Q: What does LAK on r2SCAN geometries give for a Ga atom (bonded to 5 O at 1.84 to 2.03 Å) in amorphous Ga-Zn mixed oxide with a molar Ga-to-Zn ratio of 5:1 (defect-free quenched configuration #4) (remark: such values missed their lab check; a learned potential made the glass)?
A: The quadrupole coupling C_Q of ⁷¹Ga is -8.6 MHz.

Task: estimate the r2SCAN result for an O atom (bonded to 3 In; 3.19 Å from the defect) at interstitial H (charge -1; as H on metal; nearest metals Zn at 1.6 Å, In at 1.9 Å, In at 3.0 Å, In at 3.4 Å and In at 3.5 Å) in amorphous 3:1:1 indium-gallium-zinc oxide (remark: not checked against measurements; a learned potential made the glass; usually not the lowest form at this charge; without the cell's charged background, about 0.2 eV higher per unit of positive charge; with the core hole its sign may differ).
Answer: initial-state O 1s binding-energy shift (relative to its element's mean in the defect-free film) -0.03 eV and initial-state O 1s binding-energy shift (relative to the same atom without the defect) -0.10 eV

Task: estimate the r2SCAN-D4//ωB97X-D3(BJ) result for the gas-phase addition Mo((CH3)3CN)2Cl2 + HCl → Mo((CH3)3CNH)((CH3)3CN)Cl3 (remark: not checked against measurements).
Answer: activation enthalpy at 298 K (from separated reactants, singlet path) -6.2 kJ/mol

Q: What does LDA on r2SCAN+rVV10 geometries give for a free-standing (100) film of 6 cation layers cut from polar orthorhombic (Pca21) HfO2 (polar axis c, with 2 × (O replaced by NH) on each face per 25 Å² cell) (remark: not checked against measurements; the bare film is only metastable)?
A: The energy change from the bare film (per O replaced by NH, taking up NH3 and giving off H2O, negative if favorable) is 0.924 eV.

Task: estimate the PBEsol (partly with r2SCAN force constants) + T-matrix and Boltzmann transport result for Pt at an interstitial site in zinc-blende silicon carbide (q = +2, without phonon-carrier scattering) (remark: the same calculation in r2SCAN missed its lab check on dopants that give free carriers; the defect's scattering is probably a little low; may not be converged in the phonon mesh; rough, as it's largely extrapolated to long waves; from a small supercell, whose images affect the defect strongly).
Answer: lattice thermal conductivity at 300 K (1e21 defects/cm³) 30.1 W/(m K)

Q: What does HSE06 give for a P monovacancy in zinc-blende gallium phosphide in F$\bar{4}$3m, cubic (total spin moment of 1 μB in the +2 charge state and 0 μB in the +1 charge state) (remark: one charge is never the lowest (negative U); from an extrapolated curve; such values missed their lab check)?
A: The relaxation energy (charge +2, from the geometry of charge +1) is 0.70 eV and the Huang Rhys factor (charge +2, from the geometry of charge +1) is 66.

Q: What does TASK give for O interstitial near the amorphous HfO$_{2}$/amorphous Al$_{2}$O$_{3}$ interface (depth of 5.1 Å in amorphous Al$_{2}$O$_{3}$ from interface 2, 2 O neighbor(s) in charge state +2, 3 Al neighbor(s) in charge state -2) (remark: one site in one model; the glass itself may hold the carrier; includes a wider rearrangement of the stack; the defect moves or rebonds away from this site; not converged with the cell's size; the same calculation in HSE06 missed its lab check)?
A: The transition level above valence band of amorphous HfO2 (0/-2) is 0.66 eV.

Task: estimate the PBEsol result for cobalt in P6$_{3}$/mmc, hexagonal (stretched equally in all directions within (0001), thickness unconstrained).
Answer: biaxial modulus (at small strain) 535 GPa

Q: What does PW6B95-D3(BJ)//ωB97X-D3(BJ) give for the gas-phase oxidative addition NbHCp2 + N2H4 → NbH(NH2)2Cp2 (remark: the same calculation in ωB97M-V missed its lab check on transition metals' reaction enthalpies)?
A: The reaction enthalpy at 298 K is -196.3 kJ/mol.

Q: What does HISS give for an O vacancy decorated with SH near the interface of amorphous SiO$_{2}$ on amorphous InGaZnO$_{4}$ (in the amorphous InGaZnO$_{4}$, 1.3 Å away from interface 1) (remark: one site in one model; a metastable level in HSE06; the glass itself may hold the carrier; the passivant doesn't stay bonded at the defect; includes a wider rearrangement of the stack; the same calculation in HSE06 missed its lab check)?
A: The transition level above valence band of amorphous InGaZnO4 (+3/+2) is 2.88 eV.

Task: estimate the optB88-vdW//rev-vdW-DF2 result for the reaction HCOOH* → HCO* + OH* on Ir(211) precovered with 1.6 acac per nm² (1.82 nm² cell, acac: acetylacetonate) (remark: the same calculation in rev-vdW-DF2 missed its lab check on clean surfaces' barriers; the layer has a lower arrangement that the search missed; counts from the reactant's rearranged layer; the top may be too high, as its layer is in a higher form than the reactant's; the search may have missed a lower arrangement of the layer).
Answer: reverse activation barrier from the separately adsorbed products 1.51 eV

Q: What does r2SCAN+rVV10 give for the reaction Si-O + H2 → Si-H + H-O of one molecule with one Si-O bond in Hf$_{2}$Si$_{2}$O$_{5}$N$_{2}$ glass (at one 1.66 Å bond picked as typical, with the attacked Si bonded to 2 O and 2 N, and the leaving O to 1 Si and 2 Hf at angles of 92° and 97° to the bond, in the product) (remark: a learned potential made the glass; other bonds change too)?
A: The distance from the attacked Si to the leaving O is 3.86 Å, the distance from the attacked Si to the molecule's attacking H is 1.54 Å, the distance from the molecule's attacking H to the transferred H is 2.11 Å and the distance from the leaving O to the transferred H is 0.98 Å.

Q: What does r2SCAN+rVV10 give for EtSH adsorbed on InP(100)-(2×2), ending in P dimers with one H each (coverage 0.72 per nm², intact) (remark: not checked against measurements)?
A: The adsorption energy (negative if bound) is -0.54 eV.

Task: estimate the LAK on r2SCAN geometries result for an O atom (bonded to 1 Ga and 3 Zn; 2.68 Å from the defect) at interstitial H (charge +1; as a hydroxyl; nearest metals Zn at 2.3 Å, Zn at 2.4 Å, Zn at 2.5 Å, Ga at 2.8 Å and Zn at 2.8 Å) in amorphous 1:3:6 indium-gallium-zinc oxide (remark: such values missed their lab check; a learned potential made the glass).
Answer: quadrupole coupling C_Q of ¹⁷O 1.98 MHz

Task: estimate the BEEF-vdW on rescaled rev-vdW-DF2 geometries result for F_ad on ScSi(010) (Sc termination) (c < a < b setting, F coverage 1.7 nm⁻², lowest-energy site) (remark: the same calculation in rev-vdW-DF2 missed its lab check on pure metals).
Answer: adsorption energy (F taken from gaseous HF minus ½ H2, negative if exothermic) -2.30 eV

Task: estimate the PBEsol result for zinc-blende-type AlN alloyed with Li and P at cation fractions of 16.7% and 16.7%, respectively (zero stress, one Al$_{32}$Li$_{8}$P$_{8}$N$_{48}$ special quasirandom structure (SQS)) (remark: not checked against measurements).
Answer: lattice constant a 4.338 Å

Q: What does r2SCAN with semicore states give for an O atom (bonded to 3 Ga at 1.87 to 1.94 Å) in amorphous In-Ga mixed oxide with a molar In-to-Ga ratio of 1:5 (defect-free quenched configuration #5) (remark: such values missed their lab check; a learned potential made the glass)?
A: The quadrupole coupling C_Q of ¹⁷O is 6.70 MHz.

Task: estimate the rev-vdW-DF2 result for the band of the bend of SH bonded to Ge (one mode per cell) at the reacting site after the step S-H* + MoO2Cl2 → S-MoO2Cl* + HCl on Ge(100)-(2×1) with coadsorbed SH and H (one pair per dimer, all SH along one edge of the dimer row) (1.3 nm² surface cell) (remark: the product may have lower forms).
Answer: harmonic wavenumber 717 cm-1

Q: What does HSE06 + transition-state theory with a kT/h prefactor give for a Si dangling bond (backed by one Ge, one O and one Si) near the interface of HfO$_{2}$/SiO$_{2}$ on Si$_{0.5}$Ge$_{0.5}$(001) strained to Si (0.7 Å into the Si0.5Ge0.5 from interface 1, the upper (001) face of Si0.5Ge0.5 against SiO2, total charge 0, reaction: Si• + NH3 → Si-NH2 + H) (remark: one path at one site in one model; the released atom ends up bonded, not free; more than one step, with one saddle converged; not checked against measurements)?
A: The log10 of the zero-point-corrected reverse rate per second (at 125 °C) is -3.9 and the log10 of the zero-point-corrected reverse rate per second (at 400 °C) is 3.2.

Task: estimate the r2SCAN result for a Na-for-Ta substitution in TiTaN$_{2}$ in I4$_{1}$/amd, tetragonal (ordered alloy).
Answer: Bader charge of Na 0.81 e, magnetic moment of Na 0 μB, relaxation volume 1.1 Å³ and shortest Na-N distance 2.22 Å

Q: What does r2SCAN give for Ru substituting for Al at the Σ9 (221)[1-10] symmetric tilt grain boundary in CsCl-type NiAl (1.35 solute atoms per nm²) (remark: a lower structure may exist)?
A: The shortest Ru-Al distance is 2.51 Å, the shortest Ru-Ni distance is 2.56 Å, the Bader charge of the Ru solute is -1.70 e and the expansion normal to the boundary, relative to the clean one is -0.04 Å.

Task: estimate the r2SCAN+rVV10 result for Au at an interstitial site in 1T-hafnium disulfide in P$\bar{3}$m1, trigonal (remark: the spin is unsure; a lower state may be missing).
Answer: unpaired electrons (charge +3) 0.0, unpaired electrons (charge +2) 1, unpaired electrons (charge +1) 0.0 and local moment on the Au atom (charge +2, in its PAW sphere) 0.26 μB

Q: What does r2SCAN on HSE06 geometries give for N on O's site next to Na on Mg's site in MgO in Fm-3m (charge +1, spin 1/2, about Cs symmetry, nucleus: O with 6 Mg at 2.09 to 2.17 Å, 2.7 Å from the atom with the most spin, mean of 2 alike) (remark: this charge is never the stable one; in a test radical the isotropic part was over 25% off the all-electron value)?
A: The isotropic ¹⁷O hyperfine coupling a is -6.23 MHz and the axial ¹⁷O hyperfine coupling b (A∥ = a + 2b) is -5.64 MHz.

Q: What does ωB97M-V/C-PCM//B3LYP-D4 give for H$_{3}$PO$_{4}$-induced splitting of TaO(OH)$_{2}$-OTaO(OH)$_{2}$ (Ta$_{2}$O$_{5}$ model cluster) at its Ta–O bond under aqueous conditions (6 additional explicit water molecules, 1 M etchant, pathway in which the metal first binds the incoming group) (remark: this method missed its lab check; includes the metal's uptake of water; the metal may hold too few waters; forms with a further bridge, which can be much lower, were left out)?
A: The Gibbs energy of the reactant complex relative to the separated reactants (25 °C) is -163.4 kJ/mol, the Gibbs energy of the first transition state relative to the separated reactants (Ta-O forms, 25 °C) is -126.6 kJ/mol, the Gibbs energy of the first intermediate relative to the separated reactants (with the bond whole and a new group other than water on the metal, 25 °C) is -186.2 kJ/mol, the Gibbs energy of the second intermediate relative to the separated reactants (with the bond whole and a new group other than water on the metal, 25 °C) is -149.5 kJ/mol, the Gibbs energy of the third intermediate relative to the separated reactants (with the bond whole and a new group other than water on the metal, 25 °C) is -110.3 kJ/mol and the Gibbs energy of the fourth transition state relative to the separated reactants (Ta-O breaks, 25 °C) is -107.1 kJ/mol.

Task: estimate the harmonic transition-state theory on r2SCAN+rVV10//rev-vdW-DF2 result for the reaction Mo(C6H6)2* + O* → Mo(C6H6)* + cyclo[CH(O)CHCHCHCHCH]* on Mo(111) (remark: the same calculation in rev-vdW-DF2 missed its lab check on barriers; the path may rise further; only an estimate, as no saddle converged).
Answer: log10 of the forward rate constant in s⁻¹ (200 °C, per site at unit coverages) 3.4, log10 of the forward rate constant in s⁻¹ (300 °C, per site at unit coverages) 5.0, log10 of the forward rate constant in s⁻¹ (400 °C, per site at unit coverages) 6.0 and log10 of the backward rate constant in s⁻¹ (300 °C, per site at unit coverages) -23.2

Q: What does HSE06 on r2SCAN geometries give for an O atom (bonded to 1 In and 2 Ga; 2.75 Å from the defect) at interstitial H (charge +1; as a hydroxyl; nearest metals Ga at 2.4 Å, In at 2.6 Å, In at 2.7 Å, In at 3.0 Å and Ga at 3.1 Å) in amorphous In-Ga oxide (In:Ga = 1:2) (remark: such values missed their lab check; a learned potential made the glass)?
A: The quadrupole coupling C_Q of ¹⁷O is 6.53 MHz.

Task: estimate the ωB97X-D3(BJ) result for gaseous MoH(OSiF(OSiH3)2)Cp2.
Answer: dipole moment 6.06 D

Task: estimate the ωB97M-V/SMD//B3LYP-D4 result for the aqueous cleavage of the Ge-O bond of Ge(OH)3-OGe(OH)3 (a cluster model of GeO2) by HF2⁻ (2 further explicit waters, etchant at 1 mol/L, associative path) (remark: this method missed its lab check).
Answer: Gibbs energy of the reactant complex relative to the separated reactants (25 °C) -2.7 kJ/mol, Gibbs energy of the first transition state relative to the separated reactants (Ge-F forms and H transfer, 25 °C) 6.0 kJ/mol, Gibbs energy of the intermediate relative to the separated reactants (adduct, 25 °C) -0.1 kJ/mol, Gibbs energy of the second transition state relative to the separated reactants (Ge-O breaks and H transfer, 25 °C) 10.6 kJ/mol and Gibbs energy of the product complex relative to the separated reactants (25 °C) -24.7 kJ/mol

Task: estimate the HSE06 on r2SCAN geometries result for an In atom (bonded to 6 O; to 5 O without the defect; 2.68 Å from the defect) at interstitial H (charge -1; as a hydroxyl; nearest metals Zn at 2.4 Å, In at 2.5 Å, Zn at 2.6 Å, In at 2.7 Å and Zn at 2.7 Å) in amorphous In-Zn mixed oxide with a molar In-to-Zn ratio of 1:2 (remark: such values missed their lab check, which had only other elements; a learned potential made the glass; it may ionize in a larger cell; metals trap two of the electrons, and in HSE06 such forms are almost never as stable as charge +1).
Answer: quadrupole coupling C_Q of ¹¹⁵In 216 MHz

Task: estimate the optB88-vdW//rev-vdW-DF2 result for the elementary step SiF$_{2}$N(CH$_{3}$)$_{2}$* → N(CH$_{3}$)$_{2}$* + SiF$_{2}$* on Ti$_{5}$Si$_{3}$(0001) with mixed Si/Ti termination (remark: the same calculation in rev-vdW-DF2 missed its lab check; the program warned about an electronic state; the barrier may be too low, as DFT didn't follow the whole path).
Answer: activation barrier from the adsorbed reactant 1.22 eV

Task: estimate the r2SCAN on HSE06 geometries result for a vanadium-for-La substitution in hexagonal lanthanum oxide (charge +1, spin 1/2, about Cs symmetry, nucleus: O with 1 V at 1.86 Å and 3 La at 2.56 to 2.62 Å, 1.86 Å from the atom with the most spin).
Answer: quadrupole coupling eQVzz/h of ¹⁷O -1.65 MHz and net spin on the atom (in its Voronoi cell) 0.046 electrons

Q: What does r2SCAN with half a core hole give for an O atom (neighbours Ga at 1.83 Å (which has 4 O), Ga at 1.92 Å (5 O), Zn at 1.93 Å (5 O)) in amorphous Ga-Zn mixed oxide with a molar Ga-to-Zn ratio of 1:1 (non-defective cell, melt-quench realization 1, spectrum broadened by 1 eV, photon energies calibrated using the experimental ZnO peak) (remark: not checked against measurements; a learned potential made the glass)?
A: The peak cross-section of the O K-edge absorption (1st of 4 peaks) is 1.17 Mb, the peak cross-section of the O K-edge absorption (2nd of 4 peaks) is 1.03 Mb, the peak cross-section of the O K-edge absorption (3rd of 4 peaks) is 0.85 Mb and the peak cross-section of the O K-edge absorption (4th of 4 peaks) is 0.56 Mb.